Simulation summary

formula	symmetry	functional	remark	result
half-Heusler LiZnP (110) deposited on cubic BeSe (110)	-	r2SCAN+rVV10 with HSE06 band edges	-	barrier height for holes going from LiZnP to BeSe 0.879 eV; barrier height for electrons going from BeSe to LiZnP -0.605 eV
orthorhombic Y4C5 (100)/cubic CaS (100) stack	-	r2SCAN+rVV10 with HSE06 band edges	this method failed a lab check: a barrier's change between two metals on one substrate	barrier height ΦBn 0.223 eV; barrier height ΦBp 3.17 eV
Pm-3m CuAu3(110) on F-43m BeTe(110)	-	r2SCAN+rVV10	this method failed a lab check: work of separation	ideal work of separation (W_sep) 1.33 J/m^2
rock-salt NaI (100)/wurtz-kesterite Ag2ZnSiS4 (010) interface	-	r2SCAN+rVV10	-	ideal work of separation (W_sep) 0.278 J/m^2; shortest interatomic distance across the interface 2.76 angstrom; interface dipole barrier -0.893 eV
P-3m1 Ta2C(0001) on P-6m2 MoP(0001), fit 4	-	r2SCAN+rVV10	-	ideal work of separation (W_sep) 6.34 J/m^2; shortest interatomic distance across the interface 2.55 angstrom; contact potential difference Φ(Ta2C) − Φ(MoP) -0.708 eV
Ga0.875In0.125N/GaN, pseudomorphic on Ga0.875In0.125N(0001)	-	HSE06+SOC	this method failed a lab check: barrier for holes	barrier height for holes going from Ga0.875In0.125N to GaN 0.0599 eV
P63/mmc Ti2AlN(0001) on 4H SiC(0001)B, fit 3	-	r2SCAN+rVV10 with HSE06 band edges	this method failed a lab check: a barrier's change between two metals on one substrate	barrier height ΦBn 0.638 eV; barrier height ΦBp 2.50 eV
Mo3Ge/Si (111) interface	-	r2SCAN with HSE06 band edges	-	barrier height ΦBn 0.354 eV; barrier height ΦBp 0.765 eV
cubic In2O3 (110)/cubic Y2O3 (110) interface	-	r2SCAN+rVV10	-	ideal work of separation (W_sep) 2.95 J/m^2; shortest interatomic distance across the interface 2.14 angstrom; interface dipole barrier 1.45 eV
C2Ta3Ti	P21/c, #14	r²SCAN	-	ΔHf -0.69 eV/atom
tetragonal Hf5Te4 (110)/cubic BP (110) stack	-	r2SCAN+rVV10 with HSE06 band edges	this method failed a lab check: a barrier's change between two metals on one substrate	barrier height ΦBn 1.34 eV; barrier height ΦBp 0.605 eV
cubic HfN (100)/hexagonal Hf2S (10-10) interface	-	r2SCAN+rVV10	-	ideal work of separation (W_sep) 1.99 J/m^2; shortest interatomic distance across the interface 2.41 angstrom; contact potential difference Φ(HfN) − Φ(Hf2S) -2.05 eV
Tl2Ge2O7	C2/m	r²SCAN	-	ΔHf -1.32 eV/atom
W (110) bonded to La2SiO5 (−101) (X1 oxyorthosilicate structure)	-	r2SCAN+rVV10	this method failed a lab check: a work of adhesion's change between two substrates	separation work 1.31 J/m^2; effective work of adhesion min(W_sep, 2γ_metal) 1.31 J/m^2; θc 132 degrees
cubic BaS (100) deposited on orthorhombic BaCeO3 (010)	-	r2SCAN+rVV10 with HSE06 band edges	-	barrier height for holes going from BaS to BaCeO3 1.29 eV; barrier height for electrons going from BaCeO3 to BaS 0.455 eV
cubic Si (110)/monoclinic Cu2GeS3 (010) interface	-	r2SCAN+rVV10	-	ideal work of separation (W_sep) 2.37 J/m^2; shortest interatomic distance across the interface 2.22 angstrom; interface dipole barrier -0.108 eV
Sr2La10Ga10HfSiO36	P3	r²SCAN	-	formation energy ΔEcp relative to the most competing phases 28 meV per atom
YHf6Ru4Al	P4/mmm	r²SCAN	-	ρ 11.68 g cm⁻³; formation energy ΔEcp relative to the most competing phases 122 meV per atom; cohesive energy Ec 6.46 eV/atom; density of states at the Fermi energy 0.42 per eV per atom
Ho2PtRu	Fm-3m, #225	r²SCAN	the crystal is unstable	energy released on reaction with solid magnesium 0.59 eV per Mg atom
cubic TiN (100)/cubic BaZrO3 (100) interface	-	r2SCAN+rVV10	this method failed a lab check: work of separation	ideal work of separation (W_sep) 2.56 J/m^2
cubic ScPt3 (100)/cubic SrO (100) interface	-	r2SCAN+rVV10	this method failed a lab check: work of separation	ideal work of separation (W_sep) 1.06 J/m^2
Fm-3m SrF2(110) on F-43m BeTe(110)	-	r2SCAN+rVV10	-	ideal work of separation (W_sep) 0.935 J/m^2; shortest interatomic distance across the interface 1.56 angstrom; interface dipole barrier -3.44 eV
Zn0.4375Cd0.5625S0.0625Se0.9375/CdS on InP(001)	-	HSE06+SOC	-	barrier height for electrons going from Zn0.4375Cd0.5625S0.0625Se0.9375 to CdS -0.178 eV; barrier height for holes going from Zn0.4375Cd0.5625S0.0625Se0.9375 to CdS 0.558 eV; calculated Eg(Zn0.4375Cd0.5625S0.0625Se0.9375) 1.71 eV; calculated Eg(CdS) 2.09 eV
cubic NaF (100)/cubic PbTe (100) interface, coincidence cell 2	-	r2SCAN+rVV10	-	ideal work of separation (W_sep) 0.257 J/m^2; shortest interatomic distance across the interface 2.92 angstrom; interface dipole barrier -0.606 eV